Calculated properties

Zr6CN3 (C2, monoclinic) by r²SCAN → transverse speed of sound in a polycrystal 4.205 km/s, elastic Debye temperature 563.3 K
HfZrAsP (P-6m2, hexagonal), sulfur-for-phosphorus substitution, 1 out of 8 by HSE → substitution energy 0.0 eV
Sr2MgSb2 (Cmc21), (010) surface, 8.8 Å film by HSEsol → electron affinity 2.1 eV
Mg4CuGa(001) slab (C2/c, monoclinic), 7.2 Å thick by r2SCAN+SOC → work function 3.7 eV